cyclic adsorbate cyclo[CCH2CH2CHCCH2CH2CH] on an Ir(111) slab by rev-vdW-DF2 -> closest C(ads)–Ir(surf) contact 2.06 Å, maximum C–C bond distance in the adsorbate 1.54 Å